Simulation summary

DFT-PBE run on Fe10Mo2Sm (Immm) (remark: 4f levels left out) finished: calculated E_CBM − E_VBM over the mesh k-points only (may exceed the true Eg, taken as 0 if below 0.1 eV) = 0.00 eV
PBE+U run on CdEuGeSe4 (Ama2) finished: calculated E_CBM − E_VBM over the mesh k-points only (may exceed the true Eg, taken as 0 if below 0.1 eV) = 1.29 eV
DFT-PBE run on NiSc3B4 (Immm) finished: calculated E_CBM − E_VBM over the mesh k-points only (may exceed the true Eg, taken as 0 if below 0.1 eV) = 0.00 eV
DFT-PBE run on Ni4Mn13Sm2C2 (C2/m) (remark: 4f levels left out) finished: calculated E_CBM − E_VBM over the mesh k-points only (may exceed the true Eg, taken as 0 if below 0.1 eV) = 0.00 eV
DFT-r2SCAN run on FeTeO3F (P2_1/c) finished: calculated E_CBM − E_VBM over the mesh k-points only (may exceed the true Eg, taken as 0 if below 0.1 eV) = 1.85 eV
PBE+U run on FeNa2CsO3 (Pmmn) finished: calculated E_CBM − E_VBM over the mesh k-points only (may exceed the true Eg, taken as 0 if below 0.1 eV) = 0.69 eV
DFT-r2SCAN run on CdFe4Li3O8 (C2/m) finished: calculated E_CBM − E_VBM over the mesh k-points only (may exceed the true Eg, taken as 0 if below 0.1 eV) = 0.00 eV
PBE+U run on CrSrGe3O9 (Cc) finished: calculated E_CBM − E_VBM over the mesh k-points only (may exceed the true Eg, taken as 0 if below 0.1 eV) = 1.31 eV
DFT-r2SCAN run on V2K2CsF9 (P6_3/mmc) finished: calculated E_CBM − E_VBM over the mesh k-points only (may exceed the true Eg, taken as 0 if below 0.1 eV) = 0.00 eV
PBE+U run on Cr4Mn7MgO16 (C2) finished: calculated E_CBM − E_VBM over the mesh k-points only (may exceed the true Eg, taken as 0 if below 0.1 eV) = 1.38 eV
PBE+U run on Co2Eu5C6 (R-3m) finished: calculated E_CBM − E_VBM over the mesh k-points only (may exceed the true Eg, taken as 0 if below 0.1 eV) = 0.00 eV
DFT-PBE run on NiW4Zr6Hf3 (P6_3/mmc) finished: calculated E_CBM − E_VBM over the mesh k-points only (may exceed the true Eg, taken as 0 if below 0.1 eV) = 0.00 eV